Calculated properties

With HSE03, we obtain for monoclinic AlGaCu2O4 in P2/m, monoclinic (on the lattice of Cu2InAlO4) a calculated E_g^dir of 2.332 eV. Calculations on a sheet of InS (+1.5% uniaxial strain in its plane, at right angles to a shortest lattice vector) with GGA-PBEsol yield a calculated E_g^dir of 1.591 eV. With GW (G0W0 from PBE), we obtain for monoclinic NbTaO5 in Pm, monoclinic (at 4 GPa) a calculated E_g^dir of 4.353 eV. With GGA-PBE, we obtain for tetragonal ordered K0.4Na0.6Br in I4/mmm, tetragonal (on the lattice of K2Na3Cl5) a calculated E_g^dir of 4.601 eV. With GLLB-SC, we obtain for TiSiC2 in P63mc a calculated E_g^dir of 2.003 eV. Calculations on Sr2TiZrO6 in P4/mmm (on the lattice of Ca2TiZrO6) with DFT-LDA yield a calculated E_g^dir of 2.439 eV. With HSE, we obtain for rhombohedral LuSc2LaO6 in R3, rhombohedral (on the lattice of LaSc2BiO6) a calculated E_g^dir of 5.747 eV. Calculations on trigonal CuNa2Br3 in P-3m1, trigonal with HSE yield a calculated E_g^dir of 3.240 eV.